DFT results

tetragonal (P42/nmc) ZrO2 with Sr on 3.12% of the cation sites, compensating vacancies on 1.56% of the O sites and uncompensated vacancies on 1.56% of the O sites (stress-free, one quasi-random Zr31SrO62 cell) was studied in r²SCAN+rVV10, where its mean Z* of Sr equals 2.60 e, its mean Z* of Zr equals 5.37 e and its mean Z* of O equals -2.73 e.